Calculated properties

crystal  system  functional  remark  result
free-standing (110)-cut membrane of rutile-structured TiO₂ (P42/mnm) comprising 6 cationic layers  unpassivated slab, 2×1 in-plane supercell, 2 La in place of Ti and 1 missing O per 38 Å², dopants in the second cation plane  one-shot HSE06 on r²SCAN+rVV10 orbitals and geometries  not checked against measurements  solution energy (taking up hexagonal La2O3 and giving off rutile TiO2) 0.325 eV per La
antipolar Pbca ZrO₂ (001) slab in vacuum (6 cation layers)  La in the cation layer nearest the surface, 2 La-for-Zr substitution and 1 missing O per 53 Å² cell, nothing adsorbed, axes of the 10.1 × 5.3 × 5.1 Å cell  LDA on r²SCAN+rVV10 geometries  not checked against measurements  solution energy (taking up hexagonal La2O3 and giving off monoclinic ZrO2) -0.807 eV per La; change on doping in the vacuum-level step (face near the dopants minus far face) -1.18 eV
a free-standing (111) film of 6 cation layers cut from monoclinic (P21/c) Hf0.5Zr0.5O2  Hf and Zr in alternate planes, bare, doped with 2 La for Hf and 1 O vacancy per 49 Å² cell, dopants in the middle layers  LDA on r²SCAN+rVV10 geometries  not checked against measurements  solution energy (taking up hexagonal La2O3 and giving off monoclinic HfO2) 0.815 eV per La; magnitude of the change on doping in the vacuum-level step 0.47 eV